We ran r2SCAN+rVV10 on tetragonal (P42/nmc) HfO2 with Y on 6.25% of the cation sites and compensating vacancies on 1.56% of the O sites (clamped to the polar phase's (001) plane at +1% biaxial strain, in its own lowest orientation, one quasi-random Hf30Y2O63 cell) (remark: the tetragonal cell is distorted, and is tetragonal only on average) and found that its mean O bond length is 2.127 Å.